Calculated properties

With PET-OMat-S (machine-learned potential), we obtain for monoclinic In3Ga3AsSb5 (Cm, no. 8) an E_f of -0.13 eV per atom.
With GGA-PBE, we obtain for the (010) facet of orthorhombic NbW intermetallic (Cmmm, no. 65) (6.8 Å film) a near-Fermi-level density of states (DOS, window half-width ≈ 0.2 eV) of 1.024 states/eV per atom.
With GGA-PBEsol, we obtain for the (100) facet of orthorhombic platinum palladium silicide (PtPdSi2) (Pmn2_1, no. 31) (3.5 Å film) a near-Fermi-level density of states (DOS, window half-width ≈ 0.2 eV) of 0.639 states/eV per atom.
With DFT-LDA, we obtain for an atomically thin sheet of rhombohedral YCl (yttrium monochloride) (R-3m, no. 166) (1 layer) an E_vac − E_F of 5.06 eV.
Calculations on bcc elemental iron(111) surface (Im-3m, no. 229) (5.6 Å film) with GGA-PBEsol yield a magnetic moment per atom of 2.37 μB per atom.
With HSE03, we obtain for hexagonal-diamond germanium(0001) surface (6.6 Å film, hydrogen-capped) an electron affinity (EA) of 3.61 eV.
With GGA-PBE, we obtain for the (10-10) surface of wurtzite GaN (P63mc) (13.8 Å film) (remark: doubtful: it includes the strain energy of another functional's geometry) a surface energy γ of 1.64 J/m^2.
With GGA-PBE, we obtain for the Ga_{Sn} defect in columbite-type tin(IV) oxide (1 in 8) a cell parameter a of 4.728 Å, a b-axis lattice constant of 5.837 Å, a unit-cell edge length c of 5.285 Å, a ⟨d_NN⟩ (dopant site, 6-fold coordination) of 2.035 Å and a ΔV/V (per-atom volumes) of -1.465 %.
With PET-OMAD-S (machine-learned potential), we obtain for hexagonal MgBC (P-6m2, no. 187) a cell volume per atom of 8.5 Å^3/atom.
Calculations on rhombohedral ordered Si0.5Ge0.25Sn0.25(11-20) surface (R3m, no. 160) (4.1 Å film, hydrogen-capped) with GGA-PBE yield an E_vac − E_VBM of 4.99 eV.
With GGA-PBE, we obtain for C54-titanium disilicide(100) surface (4.8 Å film) a surface energy γ of 1.94 J/m^2.
With HSE06@PBE, we obtain for an atomically thin sheet of monoclinic zirconium tin sulfide (ZrSn3S8) (P2/m, no. 10) (1 layer) a theoretical minimum direct band gap of 2.257 eV.
Calculations on As substituting for Si (site 1 of 2) in Sr3LaSi8 (R32) (1 in 16) with optB88-vdW yield a near-Fermi-level density of states (DOS, window half-width ≈ 0.4 eV) of 0.348 states/eV per atom.
With GGA-PBEsol, we obtain for the (11-20) facet of hexagonal hafnium vanadium nitride (HfVN2) (P-6m2, no. 187) (3.6 Å film) an E_vac − E_F of 2.77 eV.
With revPBE, we obtain for the (001) facet of orthorhombic lithium copper fluoride (LiCu2F5) (Cmcm, no. 63) (4.9 Å film) (remark: doubtful) an E_vac − E_F of 6.45 eV.
Calculations on monoclinic PtPdSe2S2(010) surface (P2_1/c, no. 14) (5.6 Å film) with GGA-PBE yield an electron affinity (EA) of 4.86 eV.